When tetragonal La₂ZnBi₄ (P4̄m2) is calculated with r2SCAN+rVV10, the density is 9.18 g cm⁻³, the energy relative to competing phases is -11 meV atom⁻¹, the crystal binding energy relative to isolated atoms is 3.66 eV per atom and the density of states at the Fermi energy is 0.32 per eV per atom.

We ran r2SCAN meta-GGA on hexagonal MgNi₃Si₂ (P6₃/mmc) and found that its V/N is 12 Å^3/atom.

We ran r2SCAN meta-GGA on Sc2TeS (R3m) and found that its V/N is 21 Å^3/atom.

We ran r2SCAN+rVV10 on AuSiP (R3m) and found that its V/N is 20 Å^3/atom.

We ran r2SCAN meta-GGA on the (331) facet of half-Heusler MgPdSb and found that its γ_surf is 1.0 J m⁻².

When monoclinic Hf₂Zr₂N₃ (C2/m) is calculated with r2SCAN meta-GGA, the spread of SC gap Δ(k) over the FS, r2SCAN is 43 %, the superconducting coherence length in the clean limit is 233 nm, the defect-free London length λ_L with the r2SCAN functional is 59 nm, the electron–phonon coupling constant times mean square phonon energy in r2SCAN is 694 meV² and the logarithmic average phonon frequency ω_log in r2SCAN is 25.6 meV.

When Sc2OsAl (P4/mmm) is calculated with time-dependent r2SCAN, the main EELS peak energy (TDDFT) is 15.2 eV.

When orthorhombic ordered In₀.₂Al₀.₈Sb (Imm2) (temperature: 300, mass of: In, mass: 69.7) is calculated with Boltzmann equation in r2SCAN+rVV10, with In's mass set to 69.7, the coherence fraction κ_C/(κ_P + κ_C) at 300 K from r2SCAN BTE calculations with one element's mass modified is 0.64 %, the relative weight of four-phonon processes in the scattering of heat-conducting phonons at 300 K after changing the mass of one atomic species (r2SCAN Boltzmann transport) is 17.6 %, the phonon MFP at 50% κ_L accumulation at 300 K from the r2SCAN BTE with the atomic mass of one element modified is 573.2 nm, the r2SCAN phonon thermal conductivity in the a direction at 300 K from Boltzmann transport theory with one element's mass artificially altered is 31.03 W/mK, the κ_L along b at 300 K (r2SCAN, phonon BTE, modified mass for one element) is 22.90 W/mK and the lattice thermal conductivity along the c axis at 300 K (BTE, r2SCAN, one element's mass modified) is 26.11 W/mK.

When hexagonal Ba₂Zn₂Sb₂O (P6₃/mmc) is calculated with HSE06 hybrid DFT, the theoretical E_g (direct) is 1.38 eV.

When rhombohedral Mn₃CoSi₄ (R3) (j: 1.1, double counting: fixed, bands: r2scan, kelvin: 600) is calculated with r2SCAN+DMFT at 600 K with J = 1.1 eV and a fixed double counting, paramagnetic, with an assumed rate for phonons, the paramagnetic-state electrical resistivity at 600 K from dynamical mean-field theory is 248 uOhm cm.

When monoclinic Hg₄GeS₆ (Cc) is calculated with HSE06 hybrid DFT, the theoretical E_g (direct) is 1.15 eV.

We ran r2SCAN meta-GGA on cubic barium nickel trioxide (BaNiO₃) (Pm3̄m) and found that its density is 6.75 g cm⁻³, its energy relative to competing phases is 310 meV atom⁻¹, its crystal binding energy relative to isolated atoms is 4.69 eV per atom and its density of states at the Fermi energy is 1.01 per eV per atom.